{"formula": "Y3IrNi2Al3", "sg": "P-62m", "xc": "r2SCAN meta-GGA", "electronic DOS in a window of about ±0.2 eV centered on the Fermi energy [states/eV per atom]": 0.719}